coincidence interface of Mo(110) with TiN(001), commensurate 12:10 interface supercell, rotated 26.2°, TiN strained -1.9%/-4.1% by r2SCAN (remark: an idealized interface; the partner is strained, as a thick film wouldn't be) → lowest formation energy of an interfacial Mo vacancy (against bulk Mo) 1.67 eV, lowest formation energy of an interfacial Mo interstitial (against bulk Mo) 1.37 eV
SiO₂ layer on Si₀.₅Ge₀.₅(001) strained to match silicon in-plane, Si dangling bond (backed by two Si and one Ge, a model of the Pb1 centre) near the interface, 1.0 Å into the Si0.5Ge0.5 from interface 1, total charge +1, reaction: Si-H + H on an anion → bare Si + H2 by HISS + transition-state theory with a kT/h prefactor (remark: one path at one site in one model; the reactants have a lower arrangement; the same calculation in HSE06 missed its lab check) → log10 of the forward rate constant (s⁻¹) from the ZPE-corrected barrier at 125 °C 9.6, log10 of the forward rate constant (s⁻¹) from the ZPE-corrected barrier at 400 °C 11.2
hexagonal YNi₄B [No. 191], DFT-r2SCAN optimised crystal structure by HSE06 + Boltzmann transport with a constant mean free path (remark: the same calculation in r2SCAN missed its lab check; a component's sign depends on the scattering that is assumed; so anisotropic that a polycrystal's value can lie far from the mean) → ordinary RH at 295 K (H ∥ a, low-field limit, negative if electron-like) 1.98 ×10⁻¹⁰ m³/C, ordinary weak-field Hall coefficient at 295 K with the field along the c axis (negative for electron-like carriers) 1.38 ×10⁻¹⁰ m³/C, direction-averaged initial slope dρ_H/dB of the ordinary Hall resistivity at 295 K (negative if electron-like) 1.78 ×10⁻¹⁰ m³/C
an intermediate of the gas-phase ligand exchange RhCl(CO)2 + Al(C2H5)3 → Rh(C2H5)(CO)2 + Al(C2H5)2Cl, singlet, with both the old and the new bonds by ωB97X-D3(BJ) → Al-Cl bond distance (bond that forms during the reaction) 2.29 Å, Al-Cl Mayer bond order (bond formed by the reaction) 0.62
cubic WN [No. 221], Ni interstitial by RPBE on r²SCAN geometries (remark: not checked against measurements) → dissolution energy of Ni, referenced to bulk Ni 1.80 eV
gas-phase dissociative electron attachment e⁻ + NHMe → NMe + H⁻, parent molecule: methylaminyl radical by CCSD(T)//ωB97X-D3(BJ) (remark: not checked against measurements) → thermochemical reaction threshold ΔE(0 K) 2.86 eV
non-crystalline In–Ga–Zn oxide with [In]:[Ga]:[Zn] = 4:2:3, O atom (bonded to 3 In and 1 Ga; 3.29 Å from the defect) at interstitial H (charge -1; as a hydroxyl; nearest metals Zn at 2.4 Å, Zn at 2.6 Å, Ga at 2.7 Å, In at 2.8 Å and In at 2.8 Å) by HSE06 on r²SCAN geometries (remark: such values missed their lab check; a learned potential made the glass; metals trap two of the electrons, and in HSE06 such forms are almost never as stable as charge +1) → C_Q (e²qQ/h) of ¹⁷O -3.13 MHz
wz-Al₀.₆₇Sc₀.₃₃N with a cation-site Ga concentration of 16.7%, (0001) growth plane, +2% biaxial strain, disorder represented by a single quasi-random Al₂₄Sc₁₆Ga₈N₄₈ supercell by r²SCAN+rVV10 (remark: this method missed its lab check) → εxx^∞ (x ⊥ c) 5.22, ε∞ parallel to c 5.48
gaseous Al(N(CH3)2)2(CH3O), 10 Pa in N₂ diluent (100 Pa) by unimolecular rate theory on CCSD(T)//PBE0-D3(BJ) (remark: the same calculation in ωB97M-V missed its lab check on main-group rates) → lg(k/s⁻¹) at 100 °C, total for one-step unimolecular decomposition -12.5, lg(k/s⁻¹) at 200 °C, total for one-step unimolecular decomposition -7.1, lg(k/s⁻¹) at 300 °C, total for one-step unimolecular decomposition -3.6, lg(k/s⁻¹) at 400 °C, total for one-step unimolecular decomposition -1.1, temperature for a total one-step unimolecular decomposition rate of 0.01 s⁻¹ 360 °C
3C-SiC [No. 216], Ca-on-C substitution by r²SCAN with HSE06 band edges (remark: an unsure finite-size correction) → ZPL energy for electron capture by the +3 charge state 1.22 eV, reorganization energy for electron capture by the q = +3 defect 0.16 eV, luminescence band width at room temperature for capture of an electron by the defect with charge +3 0.22 eV
adsorbed Ru monomer on Cu(100) stretched biaxially by 3% by transition-state theory on r²SCAN+rVV10 (remark: not checked against measurements; the adatom is metastable, as it's lower once it enters or rearranges the surface) → adatom hop rate per path along the easy diffusion direction at 25 °C 0.081 s⁻¹, adatom hop rate per path along the easy diffusion direction at 100 °C 45 s⁻¹, adatom hop rate per path along the easy diffusion direction at 250 °C 61000 s⁻¹, adatom hop rate per path along the easy diffusion direction at 400 °C 3.3e+06 s⁻¹
glassy Ga₂O₃, Ga atom (bonded to 5 O at 1.87 to 2.13 Å), pristine, quenched model 4 by r²SCAN with semicore states (remark: such values missed their lab check; a learned potential made the glass) → ⁷¹Ga QCC (C_Q) -27.5 MHz
HfSiO4 [I41/amd], N on O's site next to a vacancy of O, charge +1 by r2SCAN → Bader charge on a single Si atom at 1.7 Å from the defect centre 3.10 e, Bader charge on a single Hf atom at 1.9 Å from the defect centre 2.69 e, O Bader charge (mean of 4 atoms, 2.5 Å from defect centre) -1.48 e, Bader charge on a single O atom at 2.9 Å from the defect centre -1.50 e, Bader charge on a single O atom at 3.2 Å from the defect centre -1.46 e, Bader charge on a single Hf atom at 3.3 Å from the defect centre 2.68 e
alpha-quartz SiO₂ [No. 154], Ga-on-Si substitution complexed with a N-on-O substitution, charge -1, spin 1/2, about C1 symmetry, nucleus: Ga with 3 O at 1.81 Å and 1 N at 1.87 Å, part of the defect, 1.87 Å from the atom with the most spin by HSE06 (remark: the isotropic part lacks core polarization) → isotropic hf interaction constant a of ⁶⁹Ga -127 MHz, b(⁶⁹Ga) (axial hf term, A∥ = a + 2b) 3.94 MHz
aqueous cleavage of the Si-N bond of Si(OSi(OH)3)(OH)2-NHSiH3 (a cluster model of nitride with silica on it) by water, associative mechanism, in pure water, 3 extra water molecules treated explicitly by ωB97M-V/C-PCM//B3LYP-D4 (remark: this method missed its lab check; the change with temperature is unreliable; ωB97M-V's Si-N barriers are far below those from measured etch rates) → lg(k/s⁻¹) per bond from Eyring theory in pure H2O at 80 °C -0.6, lg(k/s⁻¹) per bond from Eyring theory in pure H2O at 160 °C -0.1
cubic BN [No. 216], O interstitial by DD-RSH-CAM (remark: a lower state may be missing; this method missed its lab check) → (0/+1) level relative to the valence band maximum 1.92 eV, (0/+1) level's depth below the conduction band minimum 4.62 eV, (-2/0) level relative to the valence band maximum 6.17 eV, (-2/0) level's depth below the conduction band minimum 0.37 eV
amorphous InGaZnO4 (cooled at 3 K/ps), 11 non-hydroxyl O atoms (those within 4 Å of the defect) at interstitial H (charge -1; as a hydroxyl; nearest metals Ga at 2.2 Å, In at 2.5 Å, Zn at 2.6 Å, Ga at 2.7 Å and Ga at 2.8 Å) by r2SCAN (remark: not checked against measurements; a learned potential made the glass; it may ionize in a larger cell; metals trap two of the electrons, and in HSE06 such forms are almost never as stable as charge +1; includes a lasting rearrangement of the glass; without the cell's charged background, about 0.2 eV higher per unit of positive charge) → initial-state contribution to the mean oxygen 1s binding-energy shift from the same atoms in the absence of the defect 0.04 eV
gas-phase dissociation GaHMe → GaH + CH3 by r²SCAN-D4//ωB97X-D3(BJ) (remark: not checked against measurements) → BDE(0 K) 1.51 eV
tailed-C7 adsorbed on Mo(110), tailed-C7: a ring of six bare carbon atoms with a seventh on it by r²SCAN+rVV10//rev-vdW-DF2 (remark: the same calculation in rev-vdW-DF2 missed its lab check) → formation energy ΔEf with respect to gaseous CH₄ and H₂ 9.60 eV
solid Al(C8H20N3)Cl2 (C8H20N3 has SMILES CN(C)CC[N-]CCN(C)C), molecular crystal, space group P21/c, 4 formula units per primitive cell, hypothetical packing copied from the Ga analogue, an ordered model of a disordered crystal by rev-vdW-DF2 → average Al-Cl bond distance 2.207 Å, average Al-N bond distance 2.042 Å, shortest H···H contact between neighboring molecules 2.05 Å, nearest C–H distance between neighboring molecules 2.66 Å, nearest Cl–H distance between neighboring molecules 2.76 Å
amorphous In-Ga-O with In:Ga = 1:2, Ga atom (with a share of the trapped electrons; neighbours O at 1.89, 1.92 and 1.94 Å; nearest metal Ga at 2.72 Å; 1.59 Å from the defect) at an O vacancy (charge 0; the missing O was bonded to 1 In and 2 Ga; nearest metals Ga at 1.6 Å, Ga at 1.7 Å, In at 2.2 Å, In at 3.3 Å and Ga at 3.5 Å) by HSE06 ΔSCF on r²SCAN geometries (remark: not checked against measurements; a learned potential made the glass) → Ga 2p binding energy relative to the average for gallium in the defect-free film -0.87 eV
IrF₆(g) + 3 SiH(CH₃)₃(g) → Ir(s) + 3 SiF(CH₃)₃(g) + 3 HF(g) by rev-vdW-DF2 (remark: this method missed its lab check, putting depositions too far uphill) → electronic reaction energy ΔEr -10.15 eV, ΔG_rxn (200 °C, each gas at 1 bar) -11.35 eV, ΔG_rxn (300 °C, each gas at 1 bar) -11.63 eV, ΔG_rxn (400 °C, each gas at 1 bar) -11.91 eV
tetragonal MoSi₂ [No. 139], Cu-on-Mo substitution, Δμi ≤ 0 and vacancy E_f ≥ 0 as the only bounds on the rich limits, no limits from other compounds by PBEsol on r²SCAN geometries (remark: not checked against measurements; may not be converged with the cell's size) → Cu impurity formation energy in the Mo-rich limit, referenced to bulk Cu 3.20 eV, Cu impurity formation energy in the Si-rich limit, referenced to bulk Cu 1.40 eV
cleavage of the Si–Si bond in the Si cluster model Si(OH)₂F-SiH₃ by aqueous F⁻, microsolvated by 3 extra waters, 1 mol/L etchant, associative route by DLPNO-CCSD(T)/CBS//B3LYP-D4 plus ωB97M-V/SMD solvation (remark: this method missed its lab check) → relative Gibbs energy of the pre-reactive complex (25 °C, separated reactants as zero) 18.4 kJ/mol, ΔG‡(TS1) vs. separated reactants (Si–F formation, 25 °C) 26.6 kJ/mol, relative Gibbs energy of intermediate 1 (adduct, 25 °C, separated reactants = 0) 1.5 kJ/mol, G(TS2) − G(separated reactants) for the Si–Si bond-breaking step at 25 °C 55.1 kJ/mol, relative free energy of the bond-cleaved second intermediate bearing a new group on its center (25 °C, sum of isolated reactants set to zero) 31.3 kJ/mol, Gibbs free energy of the product complex relative to the separated reactants at 25 °C -111.4 kJ/mol